optB88-vdW//rev-vdW-DF2 predicts that adsorbed CCCHC(CF2)O → adsorbed CCCHC(CF)O + adsorbed F on θ-CuAl2(101) with Al/Cu termination (remark: not checked against measurements) has a reaction energy relative to isolated adsorbed species, without coadsorbate interactions of -1.62 eV.